First-principles data

A Ga atom (bonded to 4 O; 3.90 Å from the defect) at interstitial H (charge -1; as a hydroxyl; nearest metals Zn at 2.6 Å, Zn at 2.7 Å, In at 2.7 Å, In at 2.9 Å and Zn at 3.4 Å) in a-InGaZnO4 was studied in HSE06 on r2SCAN geometries (remark: such values missed their lab check; a learned potential made the glass; it may ionize in a larger cell; metals trap two of the electrons, and in HSE06 such forms are almost never as stable as charge +1), where its quadrupole coupling C_Q of ⁷¹Ga equals -12.9 MHz.